Cd$_3$BAsO$_3$ (P6$_3$/mmc) was studied in SOGGA (remark: doubtful: it includes the strain energy of another functional's geometry), where its formation energy equals -1.06 eV/atom.

Within PET-OMAD-S (machine-learned potential), SrCd$_5$ (P6/mmm) is found to have a formation energy of -0.20 eV/atom.

Within r2SCAN, Mg6NPBi2 (Fm-3m) is found to have a formation energy of -0.57 eV/atom.

Within SCAN, ZnSnBr$_6$ (R-3) (remark: doubtful: it includes the strain energy of another functional's geometry) is found to have a formation energy of -0.84 eV/atom.

Within PBEsol, MgZn3S3Te (Pmn21) is found to have a formation energy of -0.83 eV/atom.

Mg$_2$AuAg (Fm-3m) (started as I4/mmm) was studied in LAK, where its formation energy equals -0.34 eV/atom.

Within BLYP, Cu$_2$CdSiSe$_2$Te$_2$ (Fmm2) is found to have a formation energy of -0.26 eV/atom.

LaAl$_2$Sb (P4/mmm) was studied in r2SCAN+SOC, where its formation energy equals -0.44 eV/atom.

Ba$_4$H$_4$At$_3$I (I4mm) was studied in SCAN, where its formation energy equals -1.45 eV/atom.

Ba3Mg2ZnCu6 (C2/m) was studied in r2SCAN, where its formation energy equals -0.07 eV/atom.

Within PBEsol, ordered Ge$_{0.5}$SiSn$_{0.5}$C (I-4m2) is found to have a formation energy of 0.44 eV/atom.

Within r2SCAN, LiThNS (R-3m) is found to have a formation energy of -2.00 eV/atom.